Simulation summary

manganous oxide (MnO) [P4₂/mnm, No. 136], transition: Néel by r²SCAN+U fit to orders → Curie-Weiss temperature by the fit to orders -780 K [experiment: MnO (fcc, Fm-3m): Curie-Weiss temperature = -610 K]
MgVO2 [R-3m], transition: Néel by r²SCAN fit to orders → Curie-Weiss temperature by the fit to orders -2142 K
CrGe2O6 [Fdd2], transition: Curie by r²SCAN+U fit to orders → Curie-Weiss temperature by the fit to orders 228 K
Fe2 Mo1 O6 [R3m, No. 160], transition: Curie by r²SCAN fit to orders → Curie-Weiss temperature by the fit to orders -1675 K
Ge1 O6 Ru1 Y1 [P3̄1c, No. 163], transition: Néel by r²SCAN fit to orders → Curie-Weiss temperature by the fit to orders -182 K
Fe1 O3 V1 [R3̄, No. 148], transition: Curie by r²SCAN+U fit to orders → Curie-Weiss temperature by the fit to orders -580 K, magnon bandwidth by the fit to orders 207 meV, spin-wave stiffness by the fit to orders 340 meV Å²
Cu1 Fe1 Li2 O9 Rh4 [P6̄m2, No. 187], transition: Néel by r²SCAN+U fit to orders → Curie-Weiss temperature by the fit to orders -1865 K
Cr1 O6 V2 [P2₁, No. 4] by r²SCAN+U fit to orders → Curie-Weiss temperature by the fit to orders 110 K
chromium antimonate (CrSbO₄) [I4₁md, No. 109], transition: Néel by r²SCAN+U fit to orders → Curie-Weiss temperature by the fit to orders -43 K
Br1 Gd1 I1 [R3m, No. 160] by r²SCAN+rVV10 fit to orders → Curie-Weiss temperature by the fit to orders 718 K, mean-field Curie temperature by the fit to orders 718 K, spin-wave stiffness by the fit to orders 33 meV Å²
vanadium(II) oxide (VO) [P6₃/mmc, No. 194], transition: Néel by r²SCAN+U fit to orders → Curie-Weiss temperature by the fit to orders -2759 K